Computed values

Ga3AlBN5 (No. 160) / r2SCAN meta-GGA / average volume per atom 10.2 Å3/atom
Au2InGaTe4 (No. 121) / DFT (PBEsol) / polycrystalline shear modulus in the Voigt-Reuss-Hill approximation 16.32 GPa / E_Hill 44.34 GPa / second-order elastic constant C11 65.71 GPa / second-order elastic constant C12 45.35 GPa / second-order elastic constant C13 46.03 GPa / second-order elastic constant C33 64.23 GPa
Hf3SSe5 (No. 157) / rev-vdW-DF2 (remark: without LO-TO splitting) / top zone-centre optical mode 287 cm⁻¹
Mg2PbHg4S7 (No. 160) / DFT (PBEsol) / enthalpy of formation -0.53 eV/atom
HfFe2B2 (No. 139), biaxial ε∥ = +1.5%, (001) plane / DFT-LDA / average volume per atom 10.0 Å3/atom
L21 TiRu2Al / MACE-MPA-0 (machine-learned potential) / enthalpy of formation -0.78 eV/atom
IrPdNi5 (No. 44) / PBEsol+DMFT / largest long-lived d-shell local moment in the paramagnetic state 0.364 Bohr magnetons / highest instantaneous on-site magnetic moment of the d electrons 1.065 Bohr magnetons / m*/m_band 2.089
MoOs3 (No. 59), keeping the CrOs3 lattice / SG4 / density of electronic states g(E) within roughly 0.2 eV on either side of the Fermi level 0.709 states/eV per atom
triclinic CaGe2O5, biaxial ε∥ = +3%, (010) plane / LC-ωPBE / computed minimum direct energy gap 9.790 eV
CaLi (No. 221) / HSE12s+SOC / density of electronic states g(E) within roughly 0.2 eV on either side of the Fermi level 0.686 states/eV per atom / average Fermi velocity 7.380 10⁵ m/s / polycrystalline shear modulus in the Voigt-Reuss-Hill approximation 8.61 GPa / E_Hill 21.93 GPa / second-order elastic constant C11 23.89 GPa / second-order elastic constant C12 12.26 GPa
AgAu3Hg4S4 (P-1), +3% biaxial strain in the (100) plane, other dimensions held / HSE06 hybrid DFT / computed band gap 1.96 eV
SrCaTeO5 (Cm) / SevenNet-l3i5 (machine-learned potential) / enthalpy of formation -2.08 eV/atom
F (Fmmm), at 4 GPa / r2SCAN+D3(BJ) (remark: doubtful) / hole effective mass (harmonic mean over directions) 2.256 m0
Fe8Al2Si (No. 12), ferromagnetic / DFT (PBEsol) / magnetization M 0.98 Bohr magnetons per atom
RhSn2 (No. 70) / DFT-LDA (remark: doubtful: it includes the strain energy of another functional's geometry) / enthalpy of formation -0.35 eV/atom
Cs2CaZn2S4 (C2/m) / HSE06 hybrid DFT / computed band gap 3.59 eV
Hf3GeO (No. 63), uniaxial strain ε = +2.4% along [100] / r2SCAN meta-GGA / density of electronic states g(E) within roughly 0.2 eV on either side of the Fermi level 0.303 states/eV per atom / energy difference ΔE with respect to the unstrained lattice 4.932 meV per atom / uniaxial normal stress (compression negative) 4.093 GPa
PdFe5B2 (Immm), spins ferromagnetic / r2SCAN meta-GGA / enthalpy of formation -0.02 eV/atom
cadmium aluminate (CdAl2O4) (No. 74), biaxial ε∥ = +4.5%, (001) plane / r2SCAN+SOC / computed band gap 2.42 eV
CsSiN (No. 129) / DFT (PBEsol) (remark: without LO-TO splitting) / top zone-centre optical mode 1138 cm⁻¹
lanthanum hexaboride (LaB6) (No. 221) / DFT (PBEsol) / density of electronic states g(E) within roughly 0.2 eV on either side of the Fermi level 0.128 states/eV per atom / polycrystalline shear modulus in the Voigt-Reuss-Hill approximation 132.7 GPa / E_Hill 319.8 GPa / second-order elastic constant C11 489.8 GPa / second-order elastic constant C12 25.87 GPa / second-order elastic constant C44 89.69 GPa [measured: Young's modulus 479 GPa (CaB6 type), C11 453 GPa, C12 18 GPa (single crystal, 200 K, ultrasonic), C44 84 GPa (single crystal, 200 K, ultrasonic)]
zinc-blende MgSe (F-43m), +3.38% shear strain between [001] and [110] / DFT (PBEsol) / computed minimum direct energy gap 2.408 eV [measured: unstrained MgSe (zinc blende, F-43m): band gap 4.05 eV (300 K)]
TiRuCN (No. 160) / r2SCAN meta-GGA / mass density 7.160 g/cm3 / mean distance to the closest neighbouring atom 2.015 Å / unit cell dimension a 3.098 Å / c 14.64 Å / avg. NN distance at the Ru site (6 neighbors) 2.202 Å
Sc4ZnC2Pb (No. 187) / r2SCAN meta-GGA / mass density 5.478 g/cm3 / mean distance to the closest neighbouring atom 2.499 Å / unit cell dimension a 3.352 Å / c 14.85 Å / avg. NN distance at the Zn site (12 neighbors) 3.214 Å
CaAlCl6 (No. 225) / AM05 / density of electronic states g(E) within roughly 0.2 eV on either side of the Fermi level 1.053 states/eV per atom
C12H12F12 (No. 2) / DFT-LDA (remark: doubtful) / hole effective mass (harmonic mean over directions) 5.499 m0
gold monosulfide (AuS) (No. 14) / r2SCAN+D3(BJ) / average volume per atom 20.3 Å3/atom
IrCo4Ag3 (P3m1) / DFT (PBEsol) / density of electronic states g(E) within roughly 0.2 eV on either side of the Fermi level 0.792 states/eV per atom / spin polarization ratio near the Fermi energy -32.19 % / maximum local spin moment 1.705 Bohr magnetons
Sn3TeSe5 (No. 146) / LAK / electron band mass 0.31 m0
Cs2NiF4 (No. 139) / r2SCAN meta-GGA / electron band mass 8.04 m0
In4MgS3 (No. 13) / r2SCAN meta-GGA / mass density 4.914 g/cm3 / mean distance to the closest neighbouring atom 2.747 Å / unit cell dimension a 6.899 Å / cell length b 9.061 Å / c 6.706 Å / β (conventional cell) 110.8 °
RuCo3GeSi3 (No. 146), biaxial ε∥ = -1%, (0001) plane / r2SCAN meta-GGA / computed band gap 0.00 eV